DFT (PBEsol) predicts that a Zn atom occupying an Ag lattice site (ZnAg) in Ba3UAgS6 (R-3c, #167) (1 out of 4) has a unit-cell parameter a of 12.12 angstrom, a cell parameter along the c axis of 13.56 angstrom, a doped-site bond distance d_avg, averaged over the 6 nearest neighbours of 2.691 angstrom and a relative change in mean atomic volume of -0.465 %.
HSE06 hybrid DFT gives the (100) surface of stannite Cu2CdSiTe4 (I-42m) (12.2 Å film) a calculated E_gap of 1.02 eV.
HSE06 hybrid DFT gives a neutral Sr monovacancy (VSr) in Sr3NiPtO6 (R-3c, #167) (44-atom supercell) (remark: doubtful) a calculated maximum gap around the Fermi energy of 1.240 eV.
PET-OMAD-S (machine-learned potential) gives Pb2Si3Ge5 (Imm2) a bulk elastic modulus of 58 GPa.
HSE06 hybrid DFT gives the (110) surface of Zr3ZnIn2 (P4/mmm) (4.4 Å film) a calculated E_gap of 0.00 eV.
DFT (PBEsol) gives Na3TlI4 (Cmmm, #65) a total (electronic + ionic) dielectric constant of 9.6.
MACE-MPA-0 (machine-learned potential) predicts that Mg4In4Sn (I4/mmm, #139) has a volume per atom of 24.4 Å3/atom.
DFT (PBEsol) gives neutral Ru on the Zn site (RuZn) in RuCu3Zn4 (P4/mmm, #123) (32-atom supercell) a density of states within about 0.4 eV of the Fermi energy of 0.419 states/eV per atom.
HSE06 hybrid DFT gives neutral Ge on the Sc site (GeSc) (site 3 of 3) in Sc5GeSe5 (P-1, #2) (pure-element reservoirs, 33-atom supercell) (remark: doubtful: it includes the strain energy of another functional's geometry) an E_f of 3.87 eV.
r2SCAN meta-GGA predicts that a Ni atom occupying an In lattice site (NiIn) in φ-AgIn2 (1 out of 16) has a substitution energy E_sub of 0.67 eV.
HSE06 hybrid DFT predicts that the arsenopyrite-type FeAsTe(010) surface (12.1 Å thick film) has a mean nearest-neighbor separation of 2.383 angstrom, a slab thickness between the outermost nuclei of 11.01 angstrom and a shortest interatomic distance of 2.290 angstrom.
PET-MAD-S 1.6 (machine-learned potential) gives BaPd2Al (Pmmn, #59) a volume per atom of 23.8 Å3/atom.
HSE12s predicts that the Sc2ZrN3(001) surface (Immm, #71) (19.1 Å thick film) (remark: doubtful: it includes the strain energy of another functional's geometry) has a surface formation energy of 2.85 J/m².
DFT (PBEsol) predicts that a neutral Ac monovacancy (VAc) in AcOH (R-3m, #166) (24-atom supercell) has a mean outward relaxation of the nearest neighbours around the defect of 0.369 angstrom and a greatest distance moved by any host atom of 0.541 angstrom.
PET-OMat-S (machine-learned potential) predicts that a neutral Zr vacancy (site 2 of 2) in Zr2Ti2CrN5 (R3m) (40-atom cell, from the pure elements) has an E_f of 2.73 eV.
HISS gives a sheet of GdTe3 (remark: doubtful) a spin polarisation near the Fermi level of 2.68 %.